According to DFT-r2SCAN, VZnAl2 in I4/mmm has a mean atomic volume of 14.5 Å³/atom.
According to r2SCAN+rVV10, TiGe in P213 has a mean atomic volume of 16.1 Å³/atom.
At the DFT-r2SCAN level, La3RhIr in C2/m shows a mean atomic volume of 30.0 Å³/atom.
According to r2SCAN+rVV10, Ti6ON2 in Pnnm has a mean atomic volume of 12.1 Å³/atom.